Calculated properties

Crystal; Case; Functional; Remark; Solution energy (taking up rock-salt MgO and giving off monoclinic HfO2) [eV per Mg]; Doping-induced change in the vacuum level difference (dopant-side surface minus opposite surface) [eV]
free-standing (-111) slab of monoclinic (P21/c) HfO2 with 6 cation layers; bare, defects per 44 Å²: 1 Mg on Hf and 1 V_O, dopant position: cation layer 1 (surface); r²SCAN+rVV10; not checked against measurements; 0.295; -0.30